monoclinic CaGe2O5 (pressurized to 8 GPa) was studied in HSE06+BSE, where its reflectance at 589 nm equals 10.33 % and its refractive index at 589 nm equals 1.947.